According to DFT-HSE06, the tetragonal CaSr4Te5 (112) surface (I4/mmm) (SrTe termination above SrTe and CaTe, from the bulk band edges) has an ionization potential (IP) of 4.9 eV.